DFT-r2SCAN predicts that a sheet of Y2Sb4Te9 (on the lattice of Bi2Sb4Te9) has a CBM depth below vacuum of 4.18 eV. DFT-r2SCAN predicts that an atomically thin sheet of WSSe (uniaxial strain of +1% parallel to the shortest primitive vector) has a CBM depth below vacuum of 3.86 eV. RPBE gives an atomically thin sheet of AuAlSe2 (under an in-plane biaxial strain of +0.75%) (remark: doubtful) a CBM depth below vacuum of 4.61 eV. DFT-PBEsol gives a sheet of Ge2SbScSe5 (+2% biaxial strain in its plane) (remark: doubtful) a CBM depth below vacuum of 4.46 eV. DFT-PBE predicts that an atomically thin sheet of InSbSTe2 (remark: doubtful) has a CBM depth below vacuum of 4.81 eV. DFT-PBEsol predicts that an atomically thin sheet of Sb2Se2Te (remark: doubtful) has a CBM depth below vacuum of 4.27 eV. revTPSS predicts that an atomically thin sheet of CdCl2 (+3% in-plane uniaxial strain perpendicular to the shortest lattice vector) has a CBM depth below vacuum of 3.91 eV. optB88-vdW gives an atomically thin sheet of GeSb2SeTe3 (under an in-plane biaxial strain of +1%) (remark: doubtful) a CBM depth below vacuum of 4.38 eV.